Crystal & System & Method & Remark & Transition level above valence band of Ge (+1/-1) [eV] \\
\hline
interstitial H near the interface of GeO2 on Ge(001) & 0.8 Å into the amorphous GeO2 from interface 1, bonded to 1 O at charge +1, bonded to 1 O at charge -1 & TASK & one site in one model; includes a wider rearrangement of the stack; the H stays a proton, with its electrons on the stack's own atoms; the same calculation in HSE06 missed its lab check & 0.51 \\